Calculated properties

* hafnium zirconium titanium nitride (HfZr2Ti4N7) in R3m: hybrid DFT (HSE06) formation enthalpy -1.78 eV/atom
* cadmium hafnium tin oxide (Cd4Hf3SnO12) in P-1: DFT (r2SCAN) direction-averaged hole mass m_h (harmonic mean) 3.885 m₀, enthalpy of mixing ΔH_mix from the Pnma end members CdSnO3 and CdHfO3 -2.532 meV per atom
* hcp Ni in P63/mmc, Zn substituting for Ni, 1 in 36: DFT (PBEsol) substitution energy E_sub -0.49 eV
* BaSbAs in P3m1: DFT (PBEsol) atomic volume 31.2 A^3/atom
* intermetallic MgTi2Nb (110) in P4/mmm, 9.3 Å thick layer: hybrid DFT (HSE06) (remark: doubtful: it includes the strain energy of another functional's geometry) surface energy γ 1.83 J/m2
* half-Heusler NiMnSb in F-43m, (110) surface, 10.3 Å film: DFT (LDA) surface energy γ 1.72 J/m2
* Mg4YAg in Pmma, Zn substituting for Mg (next to 2 Ag, 8 Mg and 2 Y), 1 in 16: DFT (r2SCAN) lattice constant a 8.738 Å, b-axis lattice constant 4.078 Å, c-axis length 7.675 Å, ⟨d_NN⟩ (dopant site, 12-fold coordination) 3.101 Å, volume change per atom -1.846 %
* La6In2C in Fm-3m: r²SCAN+rVV10 average DOS within approximately ±0.4 eV of the Fermi level 0.908 states/eV per atom
* ordered Hf0.5Zr0.5Au in P4mm: DFT (r2SCAN) average DOS within approximately ±0.4 eV of the Fermi level 0.483 states/eV per atom, VRH shear modulus G 65.43 GPa, Hill-averaged Young's modulus 170.5 GPa, elastic stiffness coefficient c11 199.4 GPa, elastic stiffness coefficient c12 115.6 GPa, elastic stiffness coefficient c13 114.5 GPa
* Pb4Sn2S2TeSe3 in Amm2: hybrid DFT (HSE06) formation enthalpy -0.45 eV/atom
* intermetallic TiMnPtAl (110) in F-43m, 8.5 Å thick layer: hybrid DFT (HSE06) (remark: doubtful) calculated band gap 0.65 eV
* intermetallic Cu4ZnAl3 in Pmma, Sn substitutional on Al (site 1 of 3), on 1 of 12 sublattice sites: r²SCAN+SOC (remark: doubtful) substitution energy E_sub 1.60 eV
* rhombohedral Sb2Te3, Ni substitutional on Sb, on 1 of 14 sublattice sites: r²SCAN0 maximum local spin moment 1.509 Bohr magnetons
* In4BNP4 in Cm: DFT (r2SCAN) (remark: doubtful: it includes the strain energy of another functional's geometry) formation enthalpy -0.15 eV/atom
* rock salt InAs, Mo substitutional on In, on 1 of 16 sublattice sites: MACE-MPA-0 (machine-learned potential) substitution energy E_sub 0.35 eV
* Mn4AlC2As in P-6m2: DFT (r2SCAN) (remark: doubtful) VRH shear modulus G 84.81 GPa, Hill-averaged Young's modulus 206.3 GPa, elastic stiffness coefficient c11 247.7 GPa, elastic stiffness coefficient c12 77.91 GPa, elastic stiffness coefficient c13 70.95 GPa, elastic stiffness coefficient c33 172.8 GPa
* intermetallic Fe2ZnAl in P4/mmm: PBEsol+SOC magnetic moment 1.04 μB/atom
* inverse spinel Co2TiO4 in Imma, neutral vacancy on the O sublattice (next to 3 Co and 1 Ti), 28 atoms per supercell: DFT (PBEsol) (remark: not the ground state; doubtful: the moment doesn't fit the electron count, so bands are partly filled on this k-mesh) average DOS within approximately ±0.4 eV of the Fermi level 0.717 states/eV per atom, spin polarization near the Fermi level -63.41 %, total magnetization of the cell 21.83 Bohr magnetons, maximum local spin moment 2.410 Bohr magnetons
* manganese bismuth telluride (Mn2BiTe) in P-6m2: DFT (PBEsol) average DOS within approximately ±0.4 eV of the Fermi level 0.791 states/eV per atom, spin polarization near the Fermi level -44.55 %, maximum local spin moment 3.478 Bohr magnetons
* LaHS2 (010) in P21/m, 13.2 Å thick layer: DFT (PBEsol) E_vac − E_CBM 2.90 eV
* intermetallic PtCu4Ga (10-10) in P-3m1, 10.8 Å thick layer: SG4 average DOS within approximately ±0.2 eV of the Fermi level 0.356 states/eV per atom
* intermetallic La12AgAl3 in P4/mmm, neutral vacancy on the La sublattice (site 4 of 5), 32 atoms per supercell: DFT (PBEsol) average DOS within approximately ±0.4 eV of the Fermi level 1.218 states/eV per atom
* Cu3Si in Pm-3m, (111) surface, 4.2 Å film: hybrid DFT (HSE06) (remark: doubtful) work function Φ 4.60 eV
* intermetallic ScTi2Al4 in I4/mmm, neutral Al-on-Ti antisite defect, 28 atoms per supercell: DFT (LDA) average DOS within approximately ±0.4 eV of the Fermi level 0.832 states/eV per atom